Simulation summary

## LiBaLuSe3 in Cmcm
r²SCAN+rVV10 results
energy separation ΔE to the next valence band: 0.00 eV

## YCr2MoO6 in R3
r²SCAN+U results
electron DOS effective mass: 5.0 m₀
CB effective density of states at 300 K: 2.8e+20 cm^-3
energy separation to the next conduction band of the same spin: 0.00 eV
E_CBM(opposite spin) − E_CBM: 0.95 eV
effective mass of holes: 4.3 m₀
effective hole mass for density of states calculations: 8.9 m₀